DFT-r2SCAN predicts that MoW2Ta in Fm-3m has a lattice parameter a of 6.382 Å, a mass per unit volume of 16.47 g/cm^3, a mean NN distance of 2.764 Å and a closest atom–atom distance of 2.764 Å.
DFT-r2SCAN predicts that the As_Nb defect in A15 Nb3Ge in Pm-3n (1/24 substitution) has a lattice parameter a of 5.147 Å, an average bond length at the dopant site (14 nearest neighbors) of 3.033 Å and an atomic volume change ΔΩ/Ω_0 of 0.028 %.
DFT-HSE06 predicts that GaLiS2 in I-42d has a lattice parameter a of 5.566 Å, a c-axis lattice parameter of 10.31 Å, a mass per unit volume of 2.928 g/cm^3 and a S–neighbour distance averaged over the 4 closest atoms of 2.354 Å. As measured, GaLiS2 (Pna21) has a density of 2.94 g/cm³ (calculated X-ray density).
DFT-r2SCAN gives CaAs2 in Pnma a lattice parameter a of 6.952 Å, a unit-cell parameter b of 3.776 Å, a c-axis lattice parameter of 10.58 Å, a mass per unit volume of 4.543 g/cm^3, a mean NN distance of 2.698 Å and a closest atom–atom distance of 2.507 Å.
DFT-PBEsol gives the Lu_Pu defect in AlCoPu in P-62m (1/9 substitution) (remark: doubtful) a lattice parameter a of 6.585 Å, a c-axis lattice parameter of 3.915 Å, an average bond length at the dopant site (15 nearest neighbors) of 3.082 Å and an atomic volume change ΔΩ/Ω_0 of -0.247 %.
DFT-r2SCAN gives Nb15ReRh16 in I4/mmm a lattice parameter a of 8.050 Å and a c-axis lattice parameter of 15.38 Å.
DFT-r2SCAN gives the Se_O defect (site 4 of 4) in Nb2ScYO8 in C2 (1/16 substitution) a lattice parameter a of 7.205 Å, a unit-cell parameter b of 10.99 Å, a c-axis lattice parameter of 5.154 Å, an average distance from the dopant site to its nearest neighbor of 2.483 Å and an atomic volume change ΔΩ/Ω_0 of 7.115 %.
DFT-r2SCAN gives the Pb_Mg defect (next to 3 Mg, 3 Sn and 8 Y) in SnY4Mg3 in R-3m (1/12 substitution) a lattice parameter a of 5.333 Å, a c-axis lattice parameter of 26.20 Å, an average bond length at the dopant site (14 nearest neighbors) of 3.527 Å and an atomic volume change ΔΩ/Ω_0 of 0.062 %.
DFT-r2SCAN gives the Au_Ag defect in Al5Ag2Sr in Immm (1/8 substitution) a lattice parameter a of 4.176 Å, a unit-cell parameter b of 7.492 Å, a c-axis lattice parameter of 10.11 Å, an average bond length at the dopant site (7 nearest neighbors) of 2.646 Å and an atomic volume change ΔΩ/Ω_0 of -0.236 %.
DFT-r2SCAN gives AuPd3Ca2As4 in P-4m2 a lattice parameter a of 4.354 Å and a c-axis lattice parameter of 10.33 Å.
DFT-r2SCAN gives Y6C2NTe3 in C2/m a lattice parameter a of 6.621 Å, a unit-cell parameter b of 11.46 Å, a c-axis lattice parameter of 7.271 Å, a mass per unit volume of 6.026 g/cm^3, a mean NN distance of 2.693 Å and a conventional unit cell angle β of 107.7 °.
DFT-r2SCAN predicts that the B_N defect in Co2BaN2 in I4/mcm (1/12 substitution) has a lattice parameter a of 6.054 Å, a c-axis lattice parameter of 9.057 Å, an average bond length at the dopant site (3 nearest neighbors) of 1.882 Å and an atomic volume change ΔΩ/Ω_0 of 1.414 %.